DFT results

SrCdSi (I-4m2) by HSE -> elastic stiffness constant C33 113.2 GPa, elastic stiffness constant C44 27.52 GPa, isotropic Poisson ratio (VRH) 0.260, longitudinal sound velocity vl (polycrystalline) 4.187 km s⁻¹, polycrystalline transverse sound velocity 2.386 km s⁻¹, ΘD (elastic) 263.6 K
SrAgZnSi2 (I-4m2) by GGA-PBEsol -> elastic stiffness constant C33 153.5 GPa, elastic stiffness constant C44 62.80 GPa, direction-averaged Drude plasma frequency 4.763 eV, bare in-plane plasma frequency ωp,ab 4.964 eV, c-axis unscreened plasma energy 4.334 eV, ⟨ρλ⟩ (orientational average) 18.54 10⁻¹⁶ Ω m²
Al3BN2P2 (P-4m2) by GGA-PBEsol -> elastic stiffness constant C33 209.7 GPa, elastic stiffness constant C44 121.1 GPa, isotropic Poisson ratio (VRH) 0.249, HV (empirical estimate) 13.77 GPa, longitudinal sound velocity vl (polycrystalline) 9.637 km s⁻¹, polycrystalline transverse sound velocity 5.573 km s⁻¹
SnGe4Pb (P3m1) by GGA-PBEsol -> elastic stiffness constant C33 97.74 GPa, elastic stiffness constant C44 25.81 GPa, isotropic Poisson ratio (VRH) 0.271, longitudinal sound velocity vl (polycrystalline) 3.782 km s⁻¹, polycrystalline transverse sound velocity 2.121 km s⁻¹, ΘD (elastic) 232.4 K
Y3CoAl3Si2 (P-62m) by SG4 -> elastic stiffness constant C33 191.2 GPa, elastic stiffness constant C44 108.8 GPa, isotropic Poisson ratio (VRH) 0.193, longitudinal sound velocity vl (polycrystalline) 6.691 km s⁻¹, polycrystalline transverse sound velocity 4.126 km s⁻¹, ΘD (elastic) 514.0 K
In2PbI6 (R3) by GGA-PBEsol -> elastic stiffness constant C33 17.94 GPa, elastic stiffness constant C44 5.75 GPa, isotropic Poisson ratio (VRH) 0.353, longitudinal sound velocity vl (polycrystalline) 1.740 km s⁻¹, polycrystalline transverse sound velocity 0.830 km s⁻¹, ΘD (elastic) 81.14 K
Al3BN2As2 (P3m1) by GGA-PBEsol -> elastic stiffness constant C33 257.0 GPa, elastic stiffness constant C44 44.09 GPa, isotropic Poisson ratio (VRH) 0.287, longitudinal sound velocity vl (polycrystalline) 7.092 km s⁻¹, polycrystalline transverse sound velocity 3.877 km s⁻¹, ΘD (elastic) 534.6 K
Ta4GaSi (I422) by GGA-PBEsol -> elastic stiffness constant C33 353.7 GPa, elastic stiffness constant C44 153.4 GPa, direction-averaged Drude plasma frequency 3.704 eV, bare in-plane plasma frequency ωp,ab 2.827 eV, c-axis unscreened plasma energy 5.017 eV, ⟨ρλ⟩ (orientational average) 14.94 10⁻¹⁶ Ω m²
Zn2TiPbO6 (R3) by GGA-PBEsol -> elastic stiffness constant C33 229.6 GPa, elastic stiffness constant C44 54.99 GPa, isotropic Poisson ratio (VRH) 0.338, longitudinal sound velocity vl (polycrystalline) 5.917 km s⁻¹, polycrystalline transverse sound velocity 2.928 km s⁻¹, ΘD (elastic) 437.4 K
Ca2PtAuN (P4/mmm) by HSE -> elastic stiffness constant C33 263.9 GPa, elastic stiffness constant C44 32.07 GPa, isotropic Poisson ratio (VRH) 0.284, longitudinal sound velocity vl (polycrystalline) 4.031 km s⁻¹, polycrystalline transverse sound velocity 2.213 km s⁻¹, ΘD (elastic) 273.4 K
SrPt2Ag3 (P6/mmm) by GGA-PBEsol -> elastic stiffness constant C33 225.8 GPa, elastic stiffness constant C44 48.48 GPa, direction-averaged Drude plasma frequency 5.394 eV, bare in-plane plasma frequency ωp,ab 4.774 eV, c-axis unscreened plasma energy 6.460 eV, ⟨ρλ⟩ (orientational average) 14.25 10⁻¹⁶ Ω m²
Ti6CN5 (P-3m1) by GGA-PBEsol -> elastic stiffness constant C33 531.5 GPa, elastic stiffness constant C44 229.0 GPa, isotropic Poisson ratio (VRH) 0.219, longitudinal sound velocity vl (polycrystalline) 10.21 km s⁻¹, polycrystalline transverse sound velocity 6.124 km s⁻¹, ΘD (elastic) 956.2 K
CdAs2 (I4122) by GGA-PBEsol -> elastic stiffness constant C33 90.72 GPa, elastic stiffness constant C44 32.14 GPa, isotropic Poisson ratio (VRH) 0.305
NaAgS (P-6m2) by GGA-PBEsol -> elastic stiffness constant C33 41.55 GPa, elastic stiffness constant C44 6.50 GPa, isotropic Poisson ratio (VRH) 0.396, longitudinal sound velocity vl (polycrystalline) 3.570 km s⁻¹, polycrystalline transverse sound velocity 1.480 km s⁻¹, ΘD (elastic) 181.3 K
InGa4N2As3 (R3m) by GGA-PBEsol -> elastic stiffness constant C33 181.0 GPa, elastic stiffness constant C44 36.44 GPa, isotropic Poisson ratio (VRH) 0.303, HV (empirical estimate) 5.913 GPa, longitudinal sound velocity vl (polycrystalline) 4.920 km s⁻¹, polycrystalline transverse sound velocity 2.616 km s⁻¹
AlLaZnIn2 (I4mm) by GGA-PBEsol -> elastic stiffness constant C33 118.9 GPa, elastic stiffness constant C44 41.67 GPa, direction-averaged Drude plasma frequency 3.385 eV, bare in-plane plasma frequency ωp,ab 3.709 eV, c-axis unscreened plasma energy 2.622 eV, ⟨ρλ⟩ (orientational average) 29.05 10⁻¹⁶ Ω m²
SrMgNI (P-3m1) by GGA-PBEsol -> elastic stiffness constant C33 108.1 GPa, elastic stiffness constant C44 22.22 GPa, isotropic Poisson ratio (VRH) 0.286, longitudinal sound velocity vl (polycrystalline) 4.378 km s⁻¹, polycrystalline transverse sound velocity 2.395 km s⁻¹, ΘD (elastic) 286.3 K
IrIn2 (I4/mcm) by GGA-PBEsol -> elastic stiffness constant C33 191.7 GPa, elastic stiffness constant C44 47.55 GPa, isotropic Poisson ratio (VRH) 0.327, longitudinal sound velocity vl (polycrystalline) 3.834 km s⁻¹, polycrystalline transverse sound velocity 1.944 km s⁻¹, ΘD (elastic) 240.5 K
Sc2GeN (P63/mmc) by GGA-PBEsol -> elastic stiffness constant C33 256.6 GPa, elastic stiffness constant C44 94.41 GPa, isotropic Poisson ratio (VRH) 0.220, longitudinal sound velocity vl (polycrystalline) 7.158 km s⁻¹, polycrystalline transverse sound velocity 4.291 km s⁻¹, ΘD (elastic) 573.3 K
V4GaSiC2 (P-6m2) by HSE -> elastic stiffness constant C33 340.0 GPa, elastic stiffness constant C44 188.8 GPa, isotropic Poisson ratio (VRH) 0.249, longitudinal sound velocity vl (polycrystalline) 8.022 km s⁻¹, polycrystalline transverse sound velocity 4.636 km s⁻¹, ΘD (elastic) 683.3 K
TiTaHfAl5 (P4/mmm) by HSE -> elastic stiffness constant C33 234.9 GPa, elastic stiffness constant C44 101.7 GPa, isotropic Poisson ratio (VRH) 0.214, longitudinal sound velocity vl (polycrystalline) 5.959 km s⁻¹, polycrystalline transverse sound velocity 3.595 km s⁻¹, ΘD (elastic) 463.4 K
Pd3Se2 (R32) by HSEsol -> elastic stiffness constant C33 172.1 GPa, elastic stiffness constant C44 43.21 GPa, isotropic Poisson ratio (VRH) 0.345, longitudinal sound velocity vl (polycrystalline) 4.268 km s⁻¹, polycrystalline transverse sound velocity 2.076 km s⁻¹, ΘD (elastic) 264.3 K
SrLaAu2Sb2 (P-3m1) by GGA-PBEsol -> elastic stiffness constant C33 66.88 GPa, elastic stiffness constant C44 29.43 GPa, direction-averaged Drude plasma frequency 2.688 eV, bare in-plane plasma frequency ωp,ab 3.142 eV, ⟨ρλ⟩ (orientational average) 31.72 10⁻¹⁶ Ω m², ρ0λ within the basal plane 23.92 10⁻¹⁶ Ω m²
AuRhO2 (R-3m) by optB88-vdW -> elastic stiffness constant C33 345.5 GPa, elastic stiffness constant C44 28.05 GPa, isotropic Poisson ratio (VRH) 0.375, longitudinal sound velocity vl (polycrystalline) 4.777 km s⁻¹, polycrystalline transverse sound velocity 2.137 km s⁻¹, ΘD (elastic) 304.4 K
SrCu2GeP (I4mm) by GGA-PBEsol -> elastic stiffness constant C33 154.7 GPa, elastic stiffness constant C44 71.73 GPa, direction-averaged Drude plasma frequency 4.529 eV, bare in-plane plasma frequency ωp,ab 4.771 eV, c-axis unscreened plasma energy 4.002 eV, ⟨ρλ⟩ (orientational average) 18.20 10⁻¹⁶ Ω m²
Sc3ZnGa3Ge2 (P-62m) by GGA-PBEsol -> elastic stiffness constant C33 158.2 GPa, elastic stiffness constant C44 49.76 GPa, isotropic Poisson ratio (VRH) 0.283, longitudinal sound velocity vl (polycrystalline) 5.076 km s⁻¹, polycrystalline transverse sound velocity 2.794 km s⁻¹, ΘD (elastic) 359.2 K
In4GaPSb4 (R3m) by GGA-PBEsol -> elastic stiffness constant C33 90.82 GPa, elastic stiffness constant C44 20.76 GPa, isotropic Poisson ratio (VRH) 0.291, HV (empirical estimate) 3.473 GPa, longitudinal sound velocity vl (polycrystalline) 3.759 km s⁻¹, polycrystalline transverse sound velocity 2.041 km s⁻¹
Zr3Pt2RhZn3 (P-62m) by GGA-PBEsol -> elastic stiffness constant C33 146.1 GPa, elastic stiffness constant C44 70.37 GPa, isotropic Poisson ratio (VRH) 0.368, longitudinal sound velocity vl (polycrystalline) 4.500 km s⁻¹, polycrystalline transverse sound velocity 2.059 km s⁻¹, ΘD (elastic) 270.2 K
Sc2Te (I4/mmm) by HISS -> elastic stiffness constant C33 139.8 GPa, elastic stiffness constant C44 37.59 GPa, isotropic Poisson ratio (VRH) 0.325, longitudinal sound velocity vl (polycrystalline) 4.736 km s⁻¹, polycrystalline transverse sound velocity 2.412 km s⁻¹, ΘD (elastic) 285.4 K
Ta2Ti2VN5 (P-6m2) by GGA-PBEsol -> elastic stiffness constant C33 830.3 GPa, elastic stiffness constant C44 175.7 GPa, isotropic Poisson ratio (VRH) 0.230, longitudinal sound velocity vl (polycrystalline) 7.808 km s⁻¹, polycrystalline transverse sound velocity 4.621 km s⁻¹, ΘD (elastic) 712.8 K
anatase TiO2 (I41/amd) by GGA-PBEsol -> elastic stiffness constant C33 192.1 GPa, elastic stiffness constant C44 46.07 GPa, isotropic Poisson ratio (VRH) 0.363, longitudinal sound velocity vl (polycrystalline) 8.280 km s⁻¹, polycrystalline transverse sound velocity 3.842 km s⁻¹, ΘD (elastic) 573.3 K [experimental value: TiO2 (phase not stated): Poisson's ratio = 0.28 (polycrystal, 298 K); TiO2 (rutile, P42/mnm): longitudinal speed of sound = 9.26 km/s (polycrystal, Hill average from single-crystal data), transverse speed of sound = 5.137 km/s (single crystal, 298 K, Hill average from single-crystal constants, ultrasonic pulse), Debye temperature = 740 K (298 K, calorimetric, heat capacity)]
Cs3F2Cl (P-3m1) by GGA-PBEsol -> elastic stiffness constant C33 30.81 GPa, elastic stiffness constant C44 13.08 GPa, isotropic Poisson ratio (VRH) 0.314, longitudinal sound velocity vl (polycrystalline) 2.760 km s⁻¹, polycrystalline transverse sound velocity 1.439 km s⁻¹, ΘD (elastic) 153.4 K